First-principles data

At the r2SCAN level, HfZrNi4Si4 in Cmmm (1 + 1 superlattice) shows a mean interatomic distance between zirconium and its 16 nearest neighbouring atoms of 2.966 Å.